{"compound": "scandium iron aluminum oxide (Sc2FeAlO6)", "space_group": "C2/m, No. 12", "method": "WC", "remark": "doubtful: it includes the strain energy of another functional's geometry", "energy of formation [eV/atom]": -2.69}
{"compound": "titanium molybdenum sulfide (TiMoS4)", "space_group": "P-6m2, No. 187", "method": "PBE+D3(BJ)", "energy of formation [eV/atom]": -1.12}
{"compound": "Pt2Se3Te", "space_group": "P3m1", "method": "PBE+D3(BJ)", "energy of formation [eV/atom]": -0.37}
{"compound": "potassium tantalum bismuth oxide (K2TaBiO6)", "space_group": "Amm2, No. 38", "method": "r²SCAN+D3(BJ)-ATM", "energy of formation [eV/atom]": -2.10}
{"compound": "ZrNiGe2Si2", "space_group": "C2, No. 5", "method": "PBEsol", "energy of formation [eV/atom]": -0.19}
{"compound": "barium lead tin oxide (Ba2PbSnO6)", "space_group": "P4/mmm, No. 123", "method": "PBE", "energy of formation [eV/atom]": -1.90}
{"compound": "ordered W0.6Mo0.4C", "space_group": "Cm, No. 8", "method": "SevenNet-0 (machine-learned potential)", "energy of formation [eV/atom]": -0.09}
{"compound": "InGaScAs3", "space_group": "P3m1", "method": "WC", "remark": "doubtful: it includes the strain energy of another functional's geometry", "energy of formation [eV/atom]": -0.39}
{"compound": "GaBP2", "space_group": "P3m1, No. 156", "method": "SCAN", "energy of formation [eV/atom]": -0.17}
{"compound": "ordered Sb2Se0.5S0.5", "space_group": "Pc, No. 7", "method": "MACE-MPA-0 (machine-learned potential)", "energy of formation [eV/atom]": -0.05}
{"compound": "cesium lutetium silver iodide (Cs2LuAgI6)", "space_group": "Fm-3m, No. 225", "method": "PBE", "remark": "doubtful: it includes the strain energy of another functional's geometry", "energy of formation [eV/atom]": -1.32}
{"compound": "BeSiCSe", "system": "two-dimensional crystal", "method": "RPBE+D3+SOC", "energy of formation [eV/atom]": 0.34}
{"compound": "rubidium cadmium nickel fluoride (Rb4CdNi3F12)", "space_group": "R-3m, No. 166", "method": "PBE+U", "energy of formation [eV/atom]": -2.66}
{"compound": "Ni3CuAl intermetallic", "space_group": "P213, No. 198", "method": "PBE", "energy of formation [eV/atom]": -0.20}
{"compound": "scandium niobium oxide (ScNbO4)", "space_group": "Cmmm, No. 65", "method": "PBEsol", "remark": "doubtful: it includes the strain energy of another functional's geometry", "energy of formation [eV/atom]": -3.04}
{"compound": "yttrium scandium oxide (Y3ScO6)", "space_group": "R3, No. 146", "method": "PBEsol", "energy of formation [eV/atom]": -3.64}
{"compound": "vanadium oxide (VO2)", "space_group": "Pnma, No. 62", "method": "PBEsol", "energy of formation [eV/atom]": -2.43, "measured": "V2O4 (P21/c): formation enthalpy -342 kcal/mol (298 K)"}
{"compound": "ordered Ge0.5Si0.5O2", "space_group": "F-43m, No. 216", "method": "MACE-MPA-0 (machine-learned potential)", "energy of formation [eV/atom]": -2.33}
{"compound": "thallium aluminum antimonide (TlAlSb2)", "space_group": "P-4m2, No. 115", "method": "LDA", "energy of formation [eV/atom]": 0.03}
{"compound": "ordered In0.5Ga0.5N", "space_group": "P3m1, No. 156", "method": "SevenNet-l3i5 (machine-learned potential)", "energy of formation [eV/atom]": -0.16}
{"compound": "In3Sr intermetallic", "space_group": "P63/mmc, No. 194", "method": "PBEsol", "energy of formation [eV/atom]": -0.36}
{"compound": "hafnium niobium oxide (Hf3NbO8)", "space_group": "Pm-3m, No. 221", "method": "PBE", "remark": "doubtful: it includes the strain energy of another functional's geometry", "energy of formation [eV/atom]": -3.20}
{"compound": "TaMoN2", "space_group": "P-6m2", "method": "PBE", "energy of formation [eV/atom]": -0.70}
{"compound": "Ru2Rh intermetallic", "space_group": "C2/c, No. 15", "method": "optB88-vdW", "energy of formation [eV/atom]": 0.00}